formula; functional; remark; ideal work of separation [J/m²]
Pm-3m RuAl(111) on I41/a BaMoO4(101); r2SCAN+rVV10; this method failed a lab check: work of separation; 0.943